Calculated properties

Compound  Functional  E_seg per defect [eV]  Boundary energy γ [J/m^2]  Excess volume per unit grain boundary area [Å]
second variant of the (11-23) grain boundary in ruthenium with both its loosely packed atom and its tightly packed atom missing  PET-MAD (a learned potential)  -1.09  3.16  0.640